Simulation summary

1. orthorhombic tungsten hexafluoride: HSE06 computed band gap 6.96 eV
2. tetragonal CsIr₂Si₂ (space group I4/mmm): a learned potential, on a structure that the potential relaxed and DFT didn't volume by a learned potential, on a structure that it relaxed and DFT didn't 23.07 Å³ per atom, formation energy by a learned potential, on a structure that it relaxed and DFT didn't -0.365 eV per atom, energy above rivals by a learned potential, on a structure that it relaxed and DFT didn't 174 meV per atom